Computed values

strontium and titanium co-doped zinc blende GaN, 12.5 at.% Sr and 12.5 at.% Ti on the cation sublattice, 0 GPa, Ga₃₆Sr₆Ti₆N₄₈ quasirandom supercell, single configuration; DFT (LDA) (remark: not checked against measurements; sensitive to the k-mesh or electronic state); relative energy (wurtzite phase = 0) 20.0 meV per formula unit
isolated neutral As–Ag atom pair, ΔE = E_pair − ΣE_atom, lowest electronic state identified; scalar-relativistic PBE0 (remark: not checked against measurements; the basis may hold a barely bound electron too tightly); interaction energy at a separation of 0.35 Å 6378.8 eV
a-In–Ga–Zn–O with cation ratio In:Ga:Zn = 1:3:6, O atom (bonded to 2 Ga and 1 Zn at 1.84 to 1.92 Å), quenched structure 4, no defects; DFT-r2SCAN (remark: such values missed their lab check; a learned potential made the glass; the sign means little, as η is near 1); nuclear quadrupole coupling constant C_Q of ¹⁷O 4.53 MHz; EFG asymmetry parameter η 0.98
wurtzite GaN (space group P63mc), interstitial Ga, charge +2, spin 1/2, about C3v symmetry, nucleus: Ga with 3 N at 1.94 to 1.95 Å and 6 Ga at 2.43 to 2.51 Å, part of the defect and with the most spin; r²SCAN on HSE06 geometries (remark: the isotropic part lacks core polarization; in a test radical the isotropic part was over 25% off the all-electron value); ⁶⁹Ga isotropic hyperfine coupling 3807 MHz; dipolar hyperfine coupling T(⁶⁹Ga) (A∥ = A_iso + 2T) 75.0 MHz